First-principles data

Formula  Symmetry  System  Functional  Remark  Result
YRh2Si2  I4/mmm, no. 139  (110) top surface, current along [1-10], single crystal with fully diffuse surfaces  r²SCAN + a Boltzmann size-effect model  not checked against measurements; its bulk resistivity comes from a calculation that missed its lab check  thin-film resistivity at 295 K (5 nm thick) 41.2 μΩ cm; thin-film resistivity at 295 K (10 nm thick) 33.6 μΩ cm; thin-film resistivity at 295 K (20 nm thick) 29.4 μΩ cm
Cu  Fm-3m  (001) top surface, current in that plane and perpendicular to [110], single crystal with fully diffuse surfaces  r²SCAN + a Boltzmann size-effect model  -  thin-film resistivity at 295 K (5 nm thick) 5.06 μΩ cm; thin-film resistivity at 295 K (10 nm thick) 3.75 μΩ cm; thin-film resistivity at 295 K (20 nm thick) 2.88 μΩ cm
TaB  Cmcm, no. 63  (011) top surface, current in that plane and perpendicular to [100], single crystal with fully diffuse surfaces  r²SCAN + a Boltzmann size-effect model  not checked against measurements; its bulk resistivity comes from a calculation that missed its lab check  thin-film resistivity at 295 K (5 nm thick) 20.5 μΩ cm; thin-film resistivity at 295 K (10 nm thick) 14.6 μΩ cm; thin-film resistivity at 295 K (20 nm thick) 11.3 μΩ cm
Pt2CuIn  P4/mmm, no. 123  (101) top surface, current in that plane and perpendicular to [010], single crystal with fully diffuse surfaces  r²SCAN + a Boltzmann size-effect model  not checked against measurements; its bulk resistivity comes from a calculation that missed its lab check  thin-film resistivity at 295 K (5 nm thick) 23.7 μΩ cm; thin-film resistivity at 295 K (10 nm thick) 15.8 μΩ cm; thin-film resistivity at 295 K (20 nm thick) 11.5 μΩ cm
Mg2Rh  I4/mmm, no. 139  (111) top surface, current along [1-10], single crystal with fully diffuse surfaces  r²SCAN + a Boltzmann size-effect model  not checked against measurements; its bulk resistivity comes from a calculation that missed its lab check  thin-film resistivity at 295 K (5 nm thick) 15.6 μΩ cm; thin-film resistivity at 295 K (10 nm thick) 11.5 μΩ cm; thin-film resistivity at 295 K (20 nm thick) 9.22 μΩ cm
ZrSi2-type LuGe2  -  (010) top surface, current along [001], single crystal with fully diffuse surfaces  r²SCAN + a Boltzmann size-effect model  not checked against measurements; its bulk resistivity comes from a calculation that missed its lab check  thin-film resistivity at 295 K (5 nm thick) 22.0 μΩ cm; thin-film resistivity at 295 K (10 nm thick) 19.1 μΩ cm; thin-film resistivity at 295 K (20 nm thick) 17.7 μΩ cm
Al2CuMg  Cmcm  (110) top surface, current in that plane and perpendicular to [1-10], single crystal with fully diffuse surfaces  r²SCAN + a Boltzmann size-effect model  not checked against measurements; its bulk resistivity comes from a calculation that missed its lab check  thin-film resistivity at 295 K (5 nm thick) 12.0 μΩ cm; thin-film resistivity at 295 K (10 nm thick) 8.98 μΩ cm; thin-film resistivity at 295 K (20 nm thick) 7.24 μΩ cm
hexagonal Laves phase ReBe2  -  (0001) top surface, current along [11-20], single crystal with fully diffuse surfaces  r²SCAN + a Boltzmann size-effect model  not checked against measurements; its bulk resistivity comes from a calculation that missed its lab check  thin-film resistivity at 295 K (5 nm thick) 25.7 μΩ cm; thin-film resistivity at 295 K (10 nm thick) 21.6 μΩ cm; thin-film resistivity at 295 K (20 nm thick) 19.4 μΩ cm
Ni5Al3  Cmmm  (101) top surface, current in that plane and perpendicular to [010], single crystal with fully diffuse surfaces, with the a axis shorter than b  r²SCAN + a Boltzmann size-effect model  not checked against measurements; its bulk resistivity comes from a calculation that missed its lab check  thin-film resistivity at 295 K (5 nm thick) 20.2 μΩ cm; thin-film resistivity at 295 K (10 nm thick) 15.7 μΩ cm; thin-film resistivity at 295 K (20 nm thick) 13.2 μΩ cm
YCu2Si2  I4/mmm, no. 139  averaged over orientations, single crystal with fully diffuse surfaces  r²SCAN + a Boltzmann size-effect model  not checked against measurements; its bulk resistivity comes from a calculation that missed its lab check  thin-film resistivity at 295 K (5 nm thick) 24.4 μΩ cm; thin-film resistivity at 295 K (10 nm thick) 17.5 μΩ cm; thin-film resistivity at 295 K (20 nm thick) 13.7 μΩ cm; thin-film resistivity at 295 K (50 nm thick) 11.3 μΩ cm
Li2PdGa  F-43m, no. 216  averaged over orientations, single crystal with fully diffuse surfaces  RPBE + a Boltzmann size-effect model  not checked against measurements; its bulk resistivity comes from a calculation that missed its lab check  thin-film resistivity at 295 K (5 nm thick) 17.9 μΩ cm; thin-film resistivity at 295 K (10 nm thick) 13.8 μΩ cm; thin-film resistivity at 295 K (20 nm thick) 11.7 μΩ cm; thin-film resistivity at 295 K (50 nm thick) 10.4 μΩ cm
L12 TaIr3  -  (001) top surface, current in that plane and perpendicular to [100], single crystal with fully diffuse surfaces  r²SCAN + a Boltzmann size-effect model  not checked against measurements; its bulk resistivity comes from a calculation that missed its lab check  thin-film resistivity at 295 K (5 nm thick) 21.1 μΩ cm; thin-film resistivity at 295 K (10 nm thick) 14.9 μΩ cm; thin-film resistivity at 295 K (20 nm thick) 11.4 μΩ cm